Computed values

[r²SCAN] Fe2Ir [Cmcm]: local magnetic moment on Ir = 0.94 Bohr magnetons
[r²SCAN+U] In3PuBr6 [P21/c]: local magnetic moment on Pu = 4.81 Bohr magnetons
[r²SCAN] MgCrTiS4 [Imma]: local magnetic moment on Cr = 2.87 Bohr magnetons, local magnetic moment on Ti = 0.77 Bohr magnetons
[r²SCAN] ScTiAl2 [P4/mmm]: local magnetic moment on Sc = 0.26 Bohr magnetons, local magnetic moment on Ti = -0.29 Bohr magnetons
[r²SCAN] Y2FeRu3 [R-3m]: local magnetic moment on Y = -0.10 Bohr magnetons, local magnetic moment on Fe = 2.86 Bohr magnetons, local magnetic moment on Ru = -0.08 Bohr magnetons
[r²SCAN+U] NaCeF4 [I4_1/amd]: local magnetic moment on Ce = 0.95 Bohr magnetons
[r²SCAN+U] InWO4 [Cmmm]: local magnetic moment on W = 0.45 Bohr magnetons
[r²SCAN] EuPtSi [P2_13]: local magnetic moment on Eu = 6.80 Bohr magnetons
[r²SCAN] Ce6Mg23As [Fm-3m]: local magnetic moment on Ce = 1.07 Bohr magnetons, local magnetic moment on As = -0.04 Bohr magnetons
[r²SCAN+rVV10] CsEuSiS4 [P2_12_12_1]: local magnetic moment on Eu = 6.34 Bohr magnetons
[r²SCAN] V3Cr2Al2 [R-3m]: local magnetic moment on Cr = 2.28 Bohr magnetons
[r²SCAN+U] TlV2WO8 [C2/m]: local magnetic moment on V = 0.18 Bohr magnetons, local magnetic moment on W = 0.34 Bohr magnetons
[r²SCAN] Ni3PtCu [C2/m]: local magnetic moment on Pt = 0.26 Bohr magnetons
[r²SCAN] Ra2ReF8 [C2/m]: local magnetic moment on Re = 1.46 Bohr magnetons
[r²SCAN] ScHfZn4 [F-43m]: local magnetic moment on Sc = 0.51 Bohr magnetons, local magnetic moment on Hf = 0.52 Bohr magnetons
[r²SCAN] Zr2PdAl3 [P6_3/mmc]: local magnetic moment on Zr = 0.50 Bohr magnetons, local magnetic moment on Pd = 0.05 Bohr magnetons
[r²SCAN+rVV10] K3Ce3GeSe8 [R-3m]: local magnetic moment on Ce = 0.42 Bohr magnetons
[r²SCAN] Mo2MnGaN [P4/mmm]: local magnetic moment on Mo = -0.30 Bohr magnetons, local magnetic moment on Mn = 2.72 Bohr magnetons, local magnetic moment on N = -0.03 Bohr magnetons
[r²SCAN] Ta4CrMn3 [P4/mmm]: local magnetic moment on Cr = 1.00 Bohr magnetons
[r²SCAN] Li2PaPuO6 [R-3]: local magnetic moment on Pu = 2.73 Bohr magnetons
[r²SCAN+rVV10] Ag(BF4)2 [C2/m]: local magnetic moment on Ag = 0.61 Bohr magnetons
[r²SCAN] La4Co2In5 [P2/m]: local magnetic moment on Co = 1.50 Bohr magnetons
[r²SCAN+rVV10] KIn2NpCl6 [R3]: local magnetic moment on Np = 3.67 Bohr magnetons
[r²SCAN] AgPuF5 [C2/c]: local magnetic moment on Pu = 3.49 Bohr magnetons